First-principles data

Compound	Space group	System	Method	Result
Si2GeN4	P2_1/m	+2% uniaxial strain along [100]	PET-OMat-S (machine-learned potential)	E_strained − E_unstrained 3.550 meV per atom; axial stress under uniaxial loading (tensile positive) 5.139 GPa
ordered LiCl0.75Br0.25	C2/m	+2.4% biaxial strain in the (010) plane	PET-OMat-S+D3(BJ) (machine-learned potential)	E_strained − E_unstrained 4.346 meV per atom; mean in-plane normal stress in the tension-positive convention 1.695 GPa